Simulation summary

KHgN₃O₆ [R3] by PBEsol+U -> orientationally averaged effective hole mass (harmonic average) 1.414 m_0
Rh₇Cd [Fm-3m] by AM05 -> volume per atom 14.0 A^3/atom
Cs₂MgGeS₄ [I-42m] by DFT-r2SCAN -> E_f -1.21 eV/atom
BaIrRhO6 [P-31m] by SOGGA -> magnetic moment 0.01 μB per atom
NbGe₇C₈ [P3m1], using the NbSi₇C₈ cell parameters by DFT-r2SCAN -> R at 589 nm 24.36 %, refractive index n (λ = 589 nm) 2.944, extinction coefficient at 589 nm 0.112, refractive index n (λ = 193 nm) 3.659, extinction coefficient at 193 nm 1.175
Nb₄Ga₃ [P6/mmm] by DFT (LDA) -> volume per atom 15.7 A^3/atom
CuAgAl₂S₃Te [Pm] by PET-OMat-S (machine-learned potential) -> transverse acoustic velocity vT in polycrystalline form 2.085 km s⁻¹, Debye temperature derived from elastic moduli 246.0 K
Nb₂AsP [Cm], -1.5% uniaxial strain parallel to [001] by DFT-r2SCAN -> volume per atom 16.6 A^3/atom